NpSc2Na2S6 (C2/m, No. 12); r²SCAN; separation of the two highest valence bands in the VBM spin channel 0.00 eV
AlPtRhMn (I-4m2, No. 119); r²SCAN (remark: metallic, and in good metals electrons carry most of the heat); ratio of bulk to shear moduli (K/G) 2.32; longitudinal sound velocity 5.27 km/s; transverse speed of sound 2.76 km/s; mean acoustic wave velocity 3.09 km/s; T_D 381 K; minimum lattice thermal conductivity κ_min 1.0 W/m-K
epsilon-gallium(II) telluride; r2SCAN+rVV10 shifted to the HSE06 gap; theoretical onset energy in excess of the band gap E_g 0.89 eV; threshold energy for direct absorption of 10 per micrometer 2.91 eV; direct optical absorption coefficient α at λ = 589 nm 1.2 per μm; ideal solar cell efficiency for a 0.5 μm thick absorber with direct absorption only 14.2 %
Mg17Ga12 (I-43m); r²SCAN; minimum Ga–Ga interatomic distance 2.65 Å; d_NN(Mg–Ga) 2.82 Å; minimum Mg–Mg interatomic distance 3.05 Å
V2CAs MAX phase; r²SCAN; D(E_F) 0.59 per eV per atom
Ag6Mg5 (Immm, No. 71); r²SCAN; Re(ε) at 633 nm -21; Im(ε) at 633 nm 11
Rb2SiSe4 (C2/m, No. 12); r2SCAN+rVV10; 4p orbital population per Rb atom (occupied states) 6.0; mean energy of the filled rubidium 4p states measured from the valence band edge -10.39 eV; 3p orbital population per Si atom (occupied states) 2.3; 4p orbital population per Se atom (occupied states) 4.6; mean energy of the filled selenium 4p states measured from the valence band edge -1.94 eV
La5Rh2O12 (C2/m); r2SCAN shifted to the HSE06 gap; refractive index n for 589 nm light polarised nearly perpendicular to (010) 1.90; refractive index n for 589 nm light polarised at 4° to the c axis 2.41; n(589 nm) nearly ⊥ bc 3.06
RhMg2 (Pnma, No. 62); r²SCAN; imaginary part of the interband dielectric function at 3 eV 9.8; imaginary part of the interband dielectric function at 5 eV 4.1
Sn2InPd2RhY3 (Amm2, No. 38); r²SCAN; unscreened free-electron (Drude) plasma energy 3.47 eV; minimum principal-axis bare plasma energy ħω_p,min 2.51 eV; lowest plasmon energy 13.81 eV; absorptance averaged over the solar spectrum in the opaque limit 50 %; light transmittance τ_v of a 10 nm layer 25 %; width of the energy range where the principal components of Re ε differ in sign 0.00 eV
AlInCu2S4 (I-4, No. 82); r²SCAN; hole effective mass m_h* in the (001) plane 1.6 m0; m_h* along c 1.3 m0
Pt2Pd2Ni (I4/mmm, No. 139); r²SCAN; absolute value of the spin moment μ_S at the Ni site (SOC included) 1.06 μB; absolute value of the spin moment μ_S at the Pd site (SOC included) 0.24 μB; absolute value of the spin moment μ_S at the Pt site (SOC included) 0.36 μB; total spin magnetic moment with spin-orbit coupling 2.15 μB per formula unit
W2Co21B6 (Fm-3m); r²SCAN; R(450 nm) 55 %; R(550 nm) 57 %; R(633 nm) 60 %; R(650 nm) 60 %
SrGeN2 (P2_1/c, No. 14); r2SCAN shifted to the HSE06 gap; refractive index at 589 nm in a direction 5° from the a axis 2.20; refractive index (589 nm, nearly ⊥ ab plane) 2.23; RI at 589 nm (along b) 2.26
LiB6O9F (Pna21); r²SCAN; 2p orbital population per B atom (occupied states) 1.1; mean energy of the filled boron 2p states measured from the valence band edge -4.74 eV; 2p orbital population per O atom (occupied states) 4.9; mean energy of the filled oxygen 2p states measured from the valence band edge -2.93 eV; 2p orbital population per F atom (occupied states) 5.6; mean energy of the filled fluorine 2p states measured from the valence band edge -2.79 eV
H3O5LiS (Pna2_1, No. 33); r²SCAN; hydrostatic pressure coefficient of the energy gap 76.8 meV/GPa; theoretical band-gap deformation potential dE_g/d ln V -2.60 eV; theoretical volume deformation potential of the minimum direct band gap -2.60 eV; bulk modulus 33.9 GPa
AlGaY (C2/m, No. 12); r²SCAN; D(E_F) 0.50 per eV per atom
Cd2P3Cl (C2/c, No. 15); r²SCAN; elastic constant C44 26.7 GPa; elastic constant C55 22.7 GPa; elastic constant C66 32.9 GPa; elastic constant C15 -6.2 GPa; elastic constant C25 -5.4 GPa; elastic constant C35 -6.7 GPa
C6H34B20N2O2 (P-1, No. 2); r2SCAN+rVV10; 2p orbital population per O atom (occupied states) 4.6; mean energy of the filled oxygen 2p states measured from the valence band edge -3.62 eV; 2p orbital population per N atom (occupied states) 4.2; mean energy of the filled nitrogen 2p states measured from the valence band edge -7.18 eV
CrMn2O5 (P2/c, No. 13); r2SCAN+U; average electron effective mass 2.20 m0
telluronevskite (Bi3TeSe2); r2SCAN+rVV10; d_NN(Bi–Se) 2.89 Å; minimum Bi–Bi interatomic distance 3.01 Å; d_NN(Bi–Te) 3.04 Å
LiCs2AsS4 (Fddd, No. 70); r2SCAN+rVV10; mean energy of the filled sulfur 3p states measured from the valence band edge -1.50 eV
Mg3RuPt12 (P4/mmm); r²SCAN; volume 15.1 Å^3/atom
GdRuB2 (Pnma); r²SCAN; 5d orbital population per Gd atom (occupied states) 2.1; E_F-referenced center of mass of the occupied Gd 5d partial DOS -2.84 eV; 4f orbital population per Gd atom (occupied states) 7.1; E_F-referenced center of mass of the occupied Gd 4f partial DOS -4.33 eV; 4d orbital population per Ru atom (occupied states) 7.1; E_F-referenced center of mass of the occupied Ru 4d partial DOS -2.69 eV